β-silicon carbide, carbon self-interstitial, 3C polytype, charge +1, spin 1/2, about D2 symmetry, nucleus: C with 4 Si at 1.86 to 1.89 Å, 5.76 Å from the atom with the most spin, mean of 4 alike / HSE06 / isotropic ¹³C hyperfine coupling constant 3.69 MHz / dipolar part of the ¹³C hyperfine interaction, (A∥ − A_iso)/2 0.40 MHz / net unpaired spin inside the atomic Voronoi polyhedron 0.004 electrons / site-projected net spin of s character (PAW sphere) 0.001 electrons / PAW-sphere p spin population of the atom 0.002 electrons